DFT results

compound, system, functional, remark, vacuum work function [eV]
GaP (gallium phosphide), free-standing 2D crystal, r²SCAN, doubtful, 5.86